Calculated properties

Formula, Case, Theory, Remark, Result
"bare Si(100), with buckled dimers (p(2×2))", "band of the antisymmetric N-C stretch of CH3 bonded to N (one mode per cell) at the reacting site after the step SiMe3(NMe2) → SiMe3* + NMe2*, 1.2 nm² cell", r²SCAN+rVV10, not checked against measurements; the product may have lower forms, surface-normal component of the infrared intensity per cell 1.5 km/mol
"SiO₂(101) (α-cristobalite, 4.9 single silanols/nm²)", "band of the Si-O stretch of OH bonded to Hf and Si (mixed with the torsion of OH bonded to Si; 2 modes per cell) at the reacting site before the step Hf-O-H* + Hf(NMe2)4 → Hf-O-Hf(NMe2)3* + HNMe2 (earlier: HfCl4 binds at O-H and loses Cl as HCl, then H2O replaces the grafted group's Cl with OH, releasing HCl (three times)), 1.6 nm² supercell", PBEsol, "not checked against measurements; rough, from few k-points", IR intensity per cell summed over both in-plane directions 270 km/mol